Computed values

When tetragonal TiSi$_2$C$_3$ [I-4m2] is calculated with GGA-PBEsol, the θ$_D$ from elastic constants is 723.1 K.
When SrPtO3 [P6322] is calculated with GGA-PBEsol, the θ$_D$ from elastic constants is 325.2 K.